Calculated properties

compound & space group & system & method & stable dopant charge state q (the only one) [e] \\
\hline
tungstenite (S2W) & P6_3/mmc & substitutional Mo on the W site (Mo_W) & r2SCAN+rVV10 with HSE06 band edges & 0.00 \\